Calculated properties

a 5 µm thick 2H-GaN layer with a doping concentration of 1 × 10¹⁷ cm⁻³ was studied in DFT-PBEsol, where its ΔE vs. binaries equals 0.0 meV atom⁻¹.